DFT results

Zn₂FeP₂O₈ [P1̄, No. 2], 300 K by r²SCAN+U → intragrain lattice thermal conductivity along a for a grain size of 100 nm 1.9 W/m·K, single-grain lattice thermal conductivity κl (b axis, 100 nm grain) 1.9 W/m·K, c-axis κph within one 100 nm crystallite 1.8 W/m·K
AlMgLa₃S₇ [P6₃, No. 173], 600 K by r2SCAN → intragrain lattice thermal conductivity along a for a grain size of 100 nm 0.81 W/m·K, single-grain lattice thermal conductivity κl (b axis, 100 nm grain) 0.81 W/m·K, c-axis κph within one 100 nm crystallite 1.3 W/m·K
1T-zirconium disulfide, 300 K by r²SCAN+rVV10 → intragrain lattice thermal conductivity along a for a grain size of 100 nm 8.7 W/m·K, single-grain lattice thermal conductivity κl (b axis, 100 nm grain) 8.7 W/m·K, c-axis κph within one 100 nm crystallite 1.5 W/m·K
NbRbOBr₄ [C2, No. 5], 300 K by r²SCAN+rVV10 → intragrain lattice thermal conductivity along a for a grain size of 100 nm 0.41 W/m·K, single-grain lattice thermal conductivity κl (b axis, 100 nm grain) 1.9 W/m·K, c-axis κph within one 100 nm crystallite 0.79 W/m·K
IrSiTe [P2₁/c, No. 14], 600 K by r2SCAN → intragrain lattice thermal conductivity along a for a grain size of 100 nm 6.4 W/m·K, single-grain lattice thermal conductivity κl (b axis, 100 nm grain) 8.3 W/m·K, c-axis κph within one 100 nm crystallite 7.3 W/m·K
SnZnAsP [I2₁2₁2₁, No. 24], 600 K by r2SCAN → intragrain lattice thermal conductivity along a for a grain size of 100 nm 4.0 W/m·K, single-grain lattice thermal conductivity κl (b axis, 100 nm grain) 4.3 W/m·K, c-axis κph within one 100 nm crystallite 3.8 W/m·K
scandium(III) telluride (Sc₂Te₃) [C2/m, No. 12], 300 K by r²SCAN+rVV10 → intragrain lattice thermal conductivity along a for a grain size of 100 nm 2.7 W/m·K, single-grain lattice thermal conductivity κl (b axis, 100 nm grain) 2.3 W/m·K, c-axis κph within one 100 nm crystallite 2.0 W/m·K
ordered Hg₀.₅Cd₀.₅Te₀.₅Se₀.₅ [R3m, No. 160], 300 K by r²SCAN+rVV10 → intragrain lattice thermal conductivity along a for a grain size of 100 nm 0.84 W/m·K, single-grain lattice thermal conductivity κl (b axis, 100 nm grain) 0.84 W/m·K, c-axis κph within one 100 nm crystallite 0.50 W/m·K
CrVO4-type indium phosphate [Cmcm, No. 63], 600 K by r2SCAN → intragrain lattice thermal conductivity along a for a grain size of 100 nm 4.8 W/m·K, single-grain lattice thermal conductivity κl (b axis, 100 nm grain) 2.5 W/m·K, c-axis κph within one 100 nm crystallite 3.4 W/m·K